Calculated properties

(101) surface of α-cristobalite SiO2 with 4.9 Q³ silanols/nm², band of the C-C stretch of CH3 bonded to C (mixed with the torsion of OH bonded to Si; the lower in wavenumber of 2 such; one mode per cell) at the reacting site after the step O-HfCl3* + tBuOH → O-HfCl2(OtBu)* + HCl (earlier: HfCl4 binds at O-H and loses Cl as HCl), lateral cell size 1.6 nm²
functional: r2SCAN+rVV10
remark: not checked against measurements; the product may have lower forms
absolute IR intensity A per cell (E-field perpendicular to the surface): 0.3 km/mol

β-Si3N4(0001) with NH2 and NH coverages of 6.0 and 6.0 nm⁻², band of the Si-N stretch of NH2 bonded to Hf and Si (4 modes per cell) at the reacting site after the step N-HfCl3* + N2H4 → N-HfCl2(NHNH2)* + HCl (earlier: HfCl4 binds at N-H and loses Cl as HCl), lateral cell size 1.5 nm²
functional: rev-vdW-DF2
remark: not checked against measurements; the product may have lower forms
absolute IR intensity A per cell (E-field perpendicular to the surface): 99 km/mol

bare p(2x2) Si(100) slab with buckled Si–Si dimers, band of the bend of CH bonded to two C and Hf (mixed with the C-C stretch of CH bonded to two C and Hf; antisymmetric deformation of CH3 bonded to N; the highest in wavenumber of 6 such; 2 modes per cell) at the reacting site after the step HfCp(NMe2)3 → Hf(C5H5)(NMe2)2* + NMe2*, lateral cell size 1.2 nm²
functional: r2SCAN+rVV10
remark: not checked against measurements; the product may have lower forms
absolute IR intensity A per cell (E-field perpendicular to the surface): 0.4 km/mol

amorphous InGaZnO4 with 6.9 OH per nm², band of the bend of OH bonded to two Zn (the higher in wavenumber of 2 such; one mode per cell) at the reacting site after the step O-MoO2Cl* + H2O → O-MoO2(OH)* + HCl (earlier: MoO2Cl2 binds at O-H and loses Cl as HCl), 1.2 nm² cell
functional: DFT-PBEsol
remark: not checked against measurements; one small patch, and a learned potential made the glass; the product may have lower forms; rough, from few k-points
IIR per cell (in-plane, x + y): 69 km/mol

Mo(110) (clean), band of the rock of CH3 bonded to Pt (the lower in wavenumber of 2 such; one mode per cell) at the reacting site after the step Pt(MeCp)Me3 → Pt(MeCp)Me2* + Me*, lateral cell size 1.1 nm²
functional: r2SCAN+rVV10
remark: not checked against measurements; other bonds also changed, which the equation doesn't show; the product may have lower forms
absolute IR intensity A per cell (E-field perpendicular to the surface): 0.6 km/mol